Calculated properties

r2SCAN molecular dynamics predicts that the Ga primary knock-on atom (PKA) in gallium antimonide (GaSb) in #216 (single 8.29 eV recoil event in a 144-atom cell at 0 K, 4-fold Sb coordination, launched ~3° from [110] and 38° from the vector to a bonded neighbour, initial line of flight passing 0.2 Å from the Ga atom 4.3 Å ahead) has a PE at 653.85 fs, referenced to the perfect lattice of 5.94 eV and a PE at 976.35 fs, referenced to the perfect lattice of 5.25 eV.